DFT results

Crystal & Symmetry & Case & Method & Result \\
\hline
InTe3 & P4/nmm & (113) surface & r²SCAN+rVV10 & work function Φ 4.36 eV \\
Ba₂ZrNbO₆ & R3̄m & - & r²SCAN & heat of formation -3.23 eV/atom \\
CrVN2 & P-6m2 & - & r²SCAN & largest local moment 1.60 μ_B; spontaneous magnetization 0.00 T; magnitude of the spin polarisation P at the Fermi energy 0.00 %; lowest energy among non-FM spin configurations, referenced to FM -99 meV per magnetic atom \\
Ba₂ScZrO₅F & P4mm & - & HSE & heat of formation -3.49 eV/atom \\